r²SCAN gives the (10-11) surface of Ti2Cr2C3 in R-3m (5.1 Å film) (remark: doubtful: the reference from which the result counts may be unsound) a surface formation energy of 2.81 J/m^2.
PET-OMat-S (machine-learned potential) predicts that the AgAs2(001) surface in #14 (7.7 Å thick film) has a surface formation energy of 0.61 J/m^2.
GGA-PBEsol predicts that the IrBa2O6(111) surface in #225 (14.0 Å thick film) has a surface formation energy of 0.30 J/m^2.
LDA gives the (001) surface of Na3ScF6 in P21/c (12.2 Å film) (remark: doubtful: it includes the strain energy of another functional's geometry) a surface formation energy of 0.60 J/m^2.
r2SCAN+SOC predicts that the Pd3Ca2Sb2(100) surface in #12 (9.9 Å thick film) (remark: doubtful: it includes the strain energy of another functional's geometry) has a surface formation energy of 0.77 J/m^2.
GGA-PBEsol gives the LuKO2(11-20) surface in #166 (10.1 Å thick film) a surface formation energy of 1.19 J/m^2.
SOGGA predicts that the (101) surface of Ti6CBi2 in I4/mmm (19.4 Å film) (remark: doubtful: it includes the strain energy of another functional's geometry) has a surface formation energy of 1.39 J/m^2.
r²SCAN predicts that the ZrScSi(100) surface in #129 (8.0 Å thick film) has a surface formation energy of 1.61 J/m^2.
r2SCAN+D3(BJ)-ATM gives the CdRb2F2Cl2(100) surface in #139 (11.4 Å thick film) a surface formation energy of 0.38 J/m^2.
GGA-PBEsol predicts that the (10-10) surface of Sc2TiZn6 in P6/mmm (19.2 Å film) has a surface formation energy of 1.66 J/m^2.
MACE-MPA-0 (machine-learned potential) gives the Cr5W4(110) surface in #139 (12.6 Å thick film) a surface formation energy of 2.84 J/m^2.
PET-OMat-S (machine-learned potential) predicts that the ordered Cd0.2Zn0.8S0.6Se0.4(100) surface in #119 (3.9 Å thick film) has a surface formation energy of 0.26 J/m^2.
PBEsol+D3(BJ) gives the AlCdAsSe(11-20) surface in #160 (4.1 Å thick film) (remark: doubtful: it includes the strain energy of another functional's geometry) a surface formation energy of 0.65 J/m^2.
MACE-MPA-0 (machine-learned potential) gives the Cu8AuNi2(001) surface in #12 (5.5 Å thick film) a surface formation energy of 1.89 J/m^2.
LDA predicts that the Al5Co4Ta(101) surface in #123 (11.1 Å thick film) (remark: doubtful: it includes the strain energy of another functional's geometry) has a surface formation energy of 3.08 J/m^2.
MS2 gives the beta-KBH4(001) surface (16.3 Å thick film) (remark: doubtful: it includes the strain energy of another functional's geometry) a surface formation energy of 0.13 J/m^2.
HSE predicts that the AlHf2N(11-20) surface in #166 (6.3 Å thick film) (remark: doubtful: it includes the strain energy of another functional's geometry) has a surface formation energy of 2.04 J/m^2.
GGA-PBEsol gives the Co2Fe2Mn3(11-20) surface in #160 (4.8 Å thick film) (remark: doubtful) a surface formation energy of 3.10 J/m^2.
r2SCAN+rVV10 gives the K5H4F(100) surface in #71 (5.9 Å thick film) a surface formation energy of 0.43 J/m^2.
vdW-DF3-opt1 gives the orthorhombic Cu3Ge(001) surface (4.5 Å thick film) (remark: doubtful: it includes the strain energy of another functional's geometry) a surface formation energy of 1.11 J/m^2.
optB88-vdW predicts that the CuRh4Hf5(110) surface in #123 (4.6 Å thick film) (remark: doubtful: it includes the strain energy of another functional's geometry) has a surface formation energy of 1.79 J/m^2.
GGA-PBEsol predicts that the Sc5SbSe4(100) surface in #71 (11.0 Å thick film) has a surface formation energy of 0.46 J/m^2.
r2SCAN+SOC gives the PdY2Ge(010) surface in #38 (11.6 Å thick film) (remark: doubtful: it includes the strain energy of another functional's geometry) a surface formation energy of 1.45 J/m^2.
MACE-MPA-0 (machine-learned potential) gives the Bi2NdLi3(11-20) surface in #164 (4.7 Å thick film) a surface formation energy of 0.55 J/m^2.
r2SCAN+SOC gives the ZrHf3Mg3(0001) surface in #176 (4.9 Å thick film) a surface formation energy of 1.30 J/m^2.
MACE-MPA-0 (machine-learned potential) predicts that the RuHf2Si2(100) surface in #127 (18.8 Å thick film) has a surface formation energy of 2.20 J/m^2.
GGA-PBEsol predicts that the VNb2ZrN4(100) surface in #44 (7.4 Å thick film) has a surface formation energy of 2.81 J/m^2.
HSE gives the BiSc5(100) surface in #65 (6.7 Å thick film) (remark: doubtful: it includes the strain energy of another functional's geometry) a surface formation energy of 1.01 J/m^2.
HSE gives the RuMn4Nb5(110) surface in #123 (4.3 Å thick film) (remark: doubtful: it includes the strain energy of another functional's geometry) a surface formation energy of 1.89 J/m^2.
r²SCAN gives the Fe3Mn(110) surface in #123 (5.9 Å thick film) (remark: doubtful: it includes the strain energy of another functional's geometry) a surface formation energy of 2.62 J/m^2.
HSE gives the (11-20) surface of Nb3CrAl2C2 in P3m1 (7.6 Å film) (remark: doubtful: it includes the strain energy of another functional's geometry) a surface formation energy of 2.38 J/m^2.
HSE gives the AgTi2(101) surface in #139 (5.6 Å thick film) (remark: doubtful: it includes the strain energy of another functional's geometry) a surface formation energy of 1.99 J/m^2.